Task: estimate the HSE06 ΔSCF on r2SCAN+rVV10 geometries result for a Si atom (in C6H15O3Si; bonded to 3 O, and to O of the surface) of the adsorbed product of the step O-H* + Si(OEt)4 → O-Si(OEt)3* + EtOH on α-cristobalite SiO2(101) with 4.9 single silanols per nm² (coverage 0.61 per nm²) (remark: not checked against measurements; the product may have lower forms).
Answer: core-level Si 2p3/2 binding-energy shift (relative to Si bonded to 4 O in gaseous Si(OEt)4) 0.77 eV